Calculated properties

* H interstitial near the amorphous ZrO₂/amorphous Al₂O₃ interface, z = 0.3 Å into a-Al₂O₃ (z = 0 at interface 2), nearest bonded atoms 1 O at q = +1 and 2 Zr at q = -1: TASK (remark: one site in one model; the same calculation in HSE06 missed its lab check) (+1/-1) charge transition level above the a-ZrO₂ VBM 3.02 eV